DFT results

Crystal & Case & Theory & Remark & Lower limit of log10 of the uptake rate on TiN(100) over that on SiO2 (150 °C) & Lower limit of log10 of the uptake rate on TiN(100) over that on SiO2 (250 °C) & Lower limit of log10 of the uptake rate on TiN(100) over that on SiO2 (350 °C) & Upper limit of log10 of the uptake rate on TiN(100) over that on SiO2 (150 °C) & Upper limit of log10 of the uptake rate on TiN(100) over that on SiO2 (250 °C) & Upper limit of log10 of the uptake rate on TiN(100) over that on SiO2 (350 °C) \\
\hline
bare TiN(100) vs. amorphous SiO2 (4.1 OH nm⁻²) & initial uptake of bis(cyclopentadienyl)ruthenium after the inhibitor trimethoxy(propyl)silane (100 Pa; a full layer wherever it stays), precursor at 10 Pa & transition-state theory on r2SCAN+rVV10 (no better than guessing on published processes) & this method missed its lab check on sticking probabilities; first steps on ideal surfaces, not a film's selectivity; one patch of a glass that a learned potential made; the limits are for a further step that takes 1 s or no time; the slab has a lower form; this approach missed its lab check on selectivity; uptake on TiN(100) may be too high & -5.5 & 4.5 & 3.1 & -3.2 & 9.3 & 7.2 \\